First-principles data

When jarosite-type NaV3(SO4)2(OH)6 is calculated with r2SCAN+U, the density is 3.03 g cm⁻³ and the decomposition energy (negative if stable) is -22 meV/atom. When Mg2ZnTe3 [Cmc2_1, no. 36] is calculated with r²SCAN, the compression modulus is 41 GPa. We ran r²SCAN on CrTiVSe4 [Cm, no. 8] and found that its compression modulus is 65 GPa. We ran Boltzmann equation in r2SCAN, with Ta's mass set to 92.9 on BaTa8O14 [Pbam, no. 55] (temperature: 300, mass of: Ta, mass: 92.9) and found that its coherence fraction κC/(κP + κC) at 300 K from r2SCAN BTE calculations with one element's mass modified is 4.52 %, its 4-phonon to total scattering rate ratio τ_4ph⁻¹/τ_tot⁻¹ for heat-carrying modes with one element's mass rescaled (phonon BTE, r2SCAN, 300 K) is 2.8 %, its mean free path Λ50 at which the normalized cumulative κ_lat reaches 0.5 (r²SCAN BTE, one element's mass modified, T = 300 K) is 96.0 nm, its κL along a at 300 K (BTE, r2SCAN, one element's mass modified) is 7.58 W/mK, its phonon thermal conductivity along the b axis at T = 300 K from r²SCAN Boltzmann transport calculations with the mass of one atomic species modified is 8.87 W/mK and its κL along c at 300 K (r2SCAN BTE, mass of one atomic species changed) is 11.18 W/mK.